Calculated properties

Compound	System	Theory	Remark	Result
hydroxylated α-cristobalite SiO2(101) with 4.9 single silanols per nm²	reaction O-H* + Si(nPr)Cl3 → O-Si(nPr)Cl2* + HCl (first ligand exchange), surface cell area 1.63 nm²	transition-state theory on HSE06-D3(BJ)//r2SCAN+rVV10	r2SCAN+rVV10 missed its lab check on barriers; a higher saddle may lie on the way	log10 of the rate of crossing the barrier in s⁻¹ (from the gas at 1 Torr, per free site, 100 °C) -4.0; log10 of the rate of crossing the barrier in s⁻¹ (from the gas at 1 Torr, per free site, 200 °C) -3.4; log10 of the rate of crossing the barrier in s⁻¹ (from the gas at 1 Torr, per free site, 300 °C) -3.1; log10 of the rate of crossing the barrier in s⁻¹ (from the gas at 1 Torr, per free site, 400 °C) -2.8; log10 of the rate constant of crossing the barrier in s⁻¹ (from the adsorbed state, 100 °C) -0.2; log10 of the rate constant of crossing the barrier in s⁻¹ (from the adsorbed state, 200 °C) 2.2
hydrogen-terminated silicon (110) with one Si-H bond per top-layer atom	etch step H2O2(g) → H2O (near the surface, with no covalent bond to it) + O (on the site's own Si and its neighbour Si), with the surface's Si-Si parted (the first reaction of H2O2 near the Si-Si back bond of (*Si)(*SiH)2Si(OH)), 1.25 nm² supercell	transition-state theory on HSE06-D3(BJ)//r2SCAN+rVV10	r2SCAN+rVV10 missed its lab check on barriers; another bond may react more easily	log10 of the rate of crossing the barrier in s⁻¹ (from the gas at 1 Torr, per free site, 25 °C) -11.6; log10 of the rate of crossing the barrier in s⁻¹ (from the gas at 1 Torr, per free site, 250 °C) -5.9; log10 of the rate of crossing the barrier in s⁻¹ (from the gas at 1 Torr, per free site, 600 °C) -2.6; log10 of the rate constant of crossing the barrier in s⁻¹ (from the adsorbed state, 25 °C) -6.1; log10 of the rate constant of crossing the barrier in s⁻¹ (from the adsorbed state, 250 °C) 1.8; log10 of the rate constant of crossing the barrier in s⁻¹ (from the adsorbed state, 600 °C) 6.0
otherwise H-covered Si(001)-2×1, with one Ge atom just under the site	reaction SiH2Cl2(g) → SiH2Cl* + Cl* (dissociative adsorption) at the two atoms of one dimer (bare Si and bare Si), 2.36 nm² cell	transition-state theory on RPBE//r2SCAN+rVV10	r2SCAN+rVV10 missed its lab check on barriers	log10 of the rate of crossing the barrier in s⁻¹ (from the gas at 1 Torr, per free site, 400 °C) -0.9; log10 of the rate of crossing the barrier in s⁻¹ (from the gas at 1 Torr, per free site, 600 °C) -0.3; log10 of the rate of crossing the barrier in s⁻¹ (from the gas at 1 Torr, per free site, 800 °C) 0.0; log10 of the rate of crossing the barrier in s⁻¹ (from the gas at 1 Torr, per free site, 1000 °C) 0.3